DFT results

According to r²SCAN, tetragonal MoAgZn2 (#123) has an E_form of 0.04 eV per atom.
At the r²SCAN level, tetragonal Co8Rh (#139) shows an E_form of 0.01 eV per atom.
At the r²SCAN level, MgIrPdAl (F-43m) shows an E_form of -0.79 eV per atom.
At the r²SCAN level, orthorhombic RhSbS (#61) shows an E_form of -0.67 eV per atom.
At the r²SCAN level, trigonal Rb3Na(CO3)2 (#164) shows an E_form of -1.87 eV per atom.
According to r2SCAN+rVV10, monoclinic Tl3Mn2HfSe6 (#12) has an E_form of -0.88 eV per atom.
At the r²SCAN level, tetragonal ScRhPd2 (#123) shows an E_form of -0.73 eV per atom.
According to r²SCAN, hexagonal ErCo4B (#191) has an E_form of -0.25 eV per atom.
At the r²SCAN level, tetragonal Zr4NbPd3 (#123) shows an E_form of -0.43 eV per atom.
According to r²SCAN, monoclinic Sr2Ru2P2N (#12) has an E_form of -0.92 eV per atom.
According to r²SCAN, monoclinic Y8PdGa2 (#12) has an E_form of -0.39 eV per atom.
According to r2SCAN+rVV10, monoclinic Tl3Sc2InTe6 (#12) has an E_form of -0.83 eV per atom.
At the r2SCAN+rVV10 level, monoclinic C8H12Br4 (#14) shows an E_form of -0.10 eV per atom.
According to r²SCAN, triclinic La2Ru2In3 (#2) has an E_form of -0.46 eV per atom.
At the r2SCAN+U level, triclinic BaSn2VF8 (#2) shows an E_form of -2.97 eV per atom.
According to r2SCAN+U, tetragonal Sr2LaMn2O7 (#107) has an E_form of -2.86 eV per atom.